compound  space group  case  functional  elastic strain energy [meV per atom]  uniaxial tensile stress (negative in compression) [GPa]
Al3P2Sb  P3m1, trigonal  -0.8% uniaxial deformation along [11-20]  r2SCAN  0.551  -0.943